{"formula": "Sr2ZnIn", "sg": "P4/mmm", "xc": "r2SCAN", "Sr 4d partial density of states at the Fermi level per eV per Sr atom": 0.57, "Zn 3d partial density of states at the Fermi level per eV per Zn atom": 0.005, "In 5s partial density of states at the Fermi level per eV per In atom": 0.050, "In 5p partial density of states at the Fermi level per eV per In atom": 0.91}
{"formula": "Sr2Au2BiP", "sg": "P-6m2", "xc": "r2SCAN+rVV10", "Sr 4d partial density of states at the Fermi level per eV per Sr atom": 0.026, "Au 5d partial density of states at the Fermi level per eV per Au atom": 0.015, "Bi 6s partial density of states at the Fermi level per eV per Bi atom": 0.00, "Bi 6p partial density of states at the Fermi level per eV per Bi atom": 0.074, "P 3p partial density of states at the Fermi level per eV per P atom": 0.048}
{"formula": "Ca2Ni4ZnAs3", "sg": "P-4m2", "xc": "r2SCAN", "Ca 3d partial density of states at the Fermi level per eV per Ca atom": 0.38, "Ni 3d partial density of states at the Fermi level per eV per Ni atom": 0.70, "Zn 3d partial density of states at the Fermi level per eV per Zn atom": 0.011, "As 4s partial density of states at the Fermi level per eV per As atom": 0.029, "As 4p partial density of states at the Fermi level per eV per As atom": 0.41}
{"formula": "BaMgBi3", "sg": "Pbcm", "xc": "r2SCAN+rVV10", "Ba 5d partial density of states at the Fermi level per eV per Ba atom": 0.40, "Bi 6s partial density of states at the Fermi level per eV per Bi atom": 0.012, "Bi 6p partial density of states at the Fermi level per eV per Bi atom": 0.40}
{"formula": "SrPt5Ge2", "sg": "Immm", "xc": "r2SCAN", "Sr 4d partial density of states at the Fermi level per eV per Sr atom": 0.31, "Pt 5d partial density of states at the Fermi level per eV per Pt atom": 0.23, "Ge 4s partial density of states at the Fermi level per eV per Ge atom": 0.030, "Ge 4p partial density of states at the Fermi level per eV per Ge atom": 0.30}
{"formula": "La3CoIn3Sn2", "sg": "P-62m", "xc": "r2SCAN", "La 5d partial density of states at the Fermi level per eV per La atom": 0.53, "La 4f partial density of states at the Fermi level per eV per La atom": 0.042, "Co 3d partial density of states at the Fermi level per eV per Co atom": 0.38, "In 5s partial density of states at the Fermi level per eV per In atom": 0.022, "In 5p partial density of states at the Fermi level per eV per In atom": 0.13, "Sn 5s partial density of states at the Fermi level per eV per Sn atom": 0.008}
{"formula": "La2CuZn7", "sg": "P-4m2", "xc": "r2SCAN", "La 5d partial density of states at the Fermi level per eV per La atom": 1.46, "La 4f partial density of states at the Fermi level per eV per La atom": 0.11, "Cu 3d partial density of states at the Fermi level per eV per Cu atom": 0.088, "Zn 3d partial density of states at the Fermi level per eV per Zn atom": 0.010}
{"formula": "Ca2CoFeO6", "sg": "P-1", "xc": "r2SCAN+U", "Ca 3d partial density of states at the Fermi level per eV per Ca atom": 0.001, "Co 3d partial density of states at the Fermi level per eV per Co atom": 0.042, "Fe 3d partial density of states at the Fermi level per eV per Fe atom": 0.040, "O 2p partial density of states at the Fermi level per eV per O atom": 0.047}
{"formula": "InSnSb", "sg": "R3m", "xc": "r2SCAN+rVV10", "In 5s partial density of states at the Fermi level per eV per In atom": 0.085, "In 5p partial density of states at the Fermi level per eV per In atom": 0.40, "Sn 5s partial density of states at the Fermi level per eV per Sn atom": 0.077, "Sn 5p partial density of states at the Fermi level per eV per Sn atom": 0.35, "Sb 5s partial density of states at the Fermi level per eV per Sb atom": 0.061, "Sb 5p partial density of states at the Fermi level per eV per Sb atom": 0.20}
{"formula": "Sc5Zn2Sb", "sg": "I4/mcm", "xc": "r2SCAN", "Sc 3d partial density of states at the Fermi level per eV per Sc atom": 0.94, "Zn 3d partial density of states at the Fermi level per eV per Zn atom": 0.025, "Sb 5s partial density of states at the Fermi level per eV per Sb atom": 0.007, "Sb 5p partial density of states at the Fermi level per eV per Sb atom": 0.039}
{"formula": "Pt2CuAg", "sg": "R3m", "xc": "r2SCAN", "Pt 5d partial density of states at the Fermi level per eV per Pt atom": 0.51, "Cu 3d partial density of states at the Fermi level per eV per Cu atom": 0.14, "Ag 4d partial density of states at the Fermi level per eV per Ag atom": 0.034}
{"formula": "SrNi2Ga2", "sg": "P4/nmm", "xc": "r2SCAN", "Sr 4d partial density of states at the Fermi level per eV per Sr atom": 0.40, "Ni 3d partial density of states at the Fermi level per eV per Ni atom": 0.64, "Ga 4s partial density of states at the Fermi level per eV per Ga atom": 0.061, "Ga 4p partial density of states at the Fermi level per eV per Ga atom": 0.48}
{"formula": "La2ZnGa2", "sg": "C2/m", "xc": "r2SCAN", "La 5d partial density of states at the Fermi level per eV per La atom": 0.79, "La 4f partial density of states at the Fermi level per eV per La atom": 0.078, "Zn 3d partial density of states at the Fermi level per eV per Zn atom": 0.011, "Ga 4s partial density of states at the Fermi level per eV per Ga atom": 0.021, "Ga 4p partial density of states at the Fermi level per eV per Ga atom": 0.37}
{"formula": "PdPt3Zn7", "sg": "Cmcm", "xc": "r2SCAN", "Pd 4d partial density of states at the Fermi level per eV per Pd atom": 0.15, "Pt 5d partial density of states at the Fermi level per eV per Pt atom": 0.17, "Zn 3d partial density of states at the Fermi level per eV per Zn atom": 0.007}
{"formula": "LiLu2Ir", "sg": "Fm-3m", "xc": "r2SCAN", "Lu 5d partial density of states at the Fermi level per eV per Lu atom": 0.58, "Lu 4f partial density of states at the Fermi level per eV per Lu atom": 0.003, "Ir 5d partial density of states at the Fermi level per eV per Ir atom": 0.13}
{"formula": "Mg2ZrFe9", "sg": "R-3m", "xc": "r2SCAN", "Zr 4d partial density of states at the Fermi level per eV per Zr atom": 0.46, "Fe 3d partial density of states at the Fermi level per eV per Fe atom": 0.57}
{"formula": "Sc6Ga3Al", "sg": "P21/m", "xc": "r2SCAN", "Sc 3d partial density of states at the Fermi level per eV per Sc atom": 0.81, "Ga 4s partial density of states at the Fermi level per eV per Ga atom": 0.013, "Ga 4p partial density of states at the Fermi level per eV per Ga atom": 0.24, "Al 3p partial density of states at the Fermi level per eV per Al atom": 0.19}
{"formula": "Sr2RuGa2", "sg": "C2/m", "xc": "r2SCAN", "Sr 4d partial density of states at the Fermi level per eV per Sr atom": 0.47, "Ru 4d partial density of states at the Fermi level per eV per Ru atom": 0.98, "Ga 4s partial density of states at the Fermi level per eV per Ga atom": 0.045, "Ga 4p partial density of states at the Fermi level per eV per Ga atom": 0.58}
{"formula": "In3Sn4", "sg": "I4/mmm", "xc": "r2SCAN", "In 5s partial density of states at the Fermi level per eV per In atom": 0.13, "In 5p partial density of states at the Fermi level per eV per In atom": 0.30, "Sn 5s partial density of states at the Fermi level per eV per Sn atom": 0.089, "Sn 5p partial density of states at the Fermi level per eV per Sn atom": 0.40}
{"formula": "rocksalt holmium monosulfide", "xc": "r2SCAN", "Ho 5d partial density of states at the Fermi level per eV per Ho atom": 0.68, "S 3p partial density of states at the Fermi level per eV per S atom": 0.077}
{"formula": "Pt2B", "sg": "Fm-3m", "xc": "r2SCAN", "Pt 5d partial density of states at the Fermi level per eV per Pt atom": 0.23, "B 2p partial density of states at the Fermi level per eV per B atom": 0.13}
{"formula": "NbNiPt2", "sg": "Pmmn", "xc": "r2SCAN", "Nb 4d partial density of states at the Fermi level per eV per Nb atom": 0.51, "Ni 3d partial density of states at the Fermi level per eV per Ni atom": 0.67, "Pt 5d partial density of states at the Fermi level per eV per Pt atom": 0.22}
{"formula": "MoPt6Ga", "sg": "P4/mmm", "xc": "r2SCAN", "Mo 4d partial density of states at the Fermi level per eV per Mo atom": 1.03, "Pt 5d partial density of states at the Fermi level per eV per Pt atom": 0.47, "Ga 4s partial density of states at the Fermi level per eV per Ga atom": 0.009, "Ga 4p partial density of states at the Fermi level per eV per Ga atom": 0.20}
{"formula": "BaAu6Si", "sg": "R-3m", "xc": "r2SCAN", "Ba 5d partial density of states at the Fermi level per eV per Ba atom": 0.30, "Au 5d partial density of states at the Fermi level per eV per Au atom": 0.084, "Si 3p partial density of states at the Fermi level per eV per Si atom": 0.62}
{"formula": "MnPt2Au6", "sg": "C2/m", "xc": "r2SCAN", "Mn 3d partial density of states at the Fermi level per eV per Mn atom": 0.16, "Pt 5d partial density of states at the Fermi level per eV per Pt atom": 0.33, "Au 5d partial density of states at the Fermi level per eV per Au atom": 0.083}
{"formula": "La2NiPaS5", "sg": "Cmc21", "xc": "r2SCAN", "La 5d partial density of states at the Fermi level per eV per La atom": 0.079, "La 4f partial density of states at the Fermi level per eV per La atom": 0.020, "Ni 3d partial density of states at the Fermi level per eV per Ni atom": 0.30, "Pa 6d partial density of states at the Fermi level per eV per Pa atom": 0.11, "Pa 5f partial density of states at the Fermi level per eV per Pa atom": 0.46, "S 3p partial density of states at the Fermi level per eV per S atom": 0.028}
{"formula": "FeRhPt2", "sg": "Cmmm", "xc": "r2SCAN", "Fe 3d partial density of states at the Fermi level per eV per Fe atom": 0.69, "Rh 4d partial density of states at the Fermi level per eV per Rh atom": 1.20, "Pt 5d partial density of states at the Fermi level per eV per Pt atom": 0.56}
{"formula": "Rh2CrAl", "sg": "Fm-3m", "xc": "r2SCAN", "Rh 4d partial density of states at the Fermi level per eV per Rh atom": 1.11, "Cr 3d partial density of states at the Fermi level per eV per Cr atom": 1.69, "Al 3p partial density of states at the Fermi level per eV per Al atom": 0.13}
{"formula": "BaOs4Sb12 skutterudite", "xc": "r2SCAN", "Ba 5d partial density of states at the Fermi level per eV per Ba atom": 0.18, "Os 5d partial density of states at the Fermi level per eV per Os atom": 1.33, "Sb 5s partial density of states at the Fermi level per eV per Sb atom": 0.016, "Sb 5p partial density of states at the Fermi level per eV per Sb atom": 0.54}
{"formula": "Mg2IrZn2", "sg": "C2/c", "xc": "r2SCAN", "Ir 5d partial density of states at the Fermi level per eV per Ir atom": 0.65, "Zn 3d partial density of states at the Fermi level per eV per Zn atom": 0.008}
{"formula": "Sc8Ru2Ag", "sg": "Imm2", "xc": "r2SCAN", "Sc 3d partial density of states at the Fermi level per eV per Sc atom": 0.80, "Ru 4d partial density of states at the Fermi level per eV per Ru atom": 0.23, "Ag 4d partial density of states at the Fermi level per eV per Ag atom": 0.045}
{"formula": "Sm3Ga", "sg": "Pm-3m", "xc": "r2SCAN", "Sm 5d partial density of states at the Fermi level per eV per Sm atom": 1.33, "Ga 4s partial density of states at the Fermi level per eV per Ga atom": 0.006, "Ga 4p partial density of states at the Fermi level per eV per Ga atom": 0.28}